Calculated properties

Formula  Symmetry  Functional  States at Fermi level with spin-orbit coupling [per eV per atom]
CaMgAu2Zn2  P-3m1  DFT-r2SCAN  0.37